According to MACE-MPA-0+D3(BJ) (machine-learned potential), InScO3 (space group #167) has a single-crystal elastic constant C44 of 62.72 GPa, a Poisson's ratio (Hill) of 0.349, a v_L (polycrystal) of 6.103 km s⁻¹, a shear sound speed (polycrystalline) of 2.940 km s⁻¹ and an elastic Debye temperature θ_D of 424.4 K. At the DFT-LDA level, TaVO5 (space group #10) (at 10 GPa) shows a calculated bandgap energy of 1.1 eV. At the GFN1-xTB (tight binding) level, WS3 (space group Pm-3m) (+4.5% biaxial strain in the (001) plane, other dimensions held) (remark: without LO-TO splitting) shows a top zone-centre optical mode of 395 cm^-1. According to rigid-ion Morse (force field), SnGe3O8 (space group C2/m) (+1% uniaxial strain along [001]) has an average volume per atom of 10 Å^3/atom. According to rigid-ion Morse (force field), GeSiO4 (space group P63) (P3 order with 100% unlike pairs) (remark: doubtful) has an E − E(P321 ordering) of -12.70 meV atom⁻¹. According to SevenNet-l3i5 (machine-learned potential), Co2PtSi6 (space group #71) has a bulk modulus K of 152 GPa. According to rigid-ion Morse (force field), Ruddlesden-Popper Sr2SnO4 (space group I4/mmm) has an average volume per atom of 15 Å^3/atom. At the DFT-LDA level, K2ClI (space group R-3m) shows a calculated minimum direct energy gap of 3.646 eV.